DFT results

With DFT-PBE, we obtain for Ge2 Ni1 Pd1 [P2_1/m, #11] (1/1 superlattice) an average bond length from Ni to its 10 closest atoms of 2.645 angstrom and an average bond length from Pd to its 10 closest atoms of 2.724 angstrom.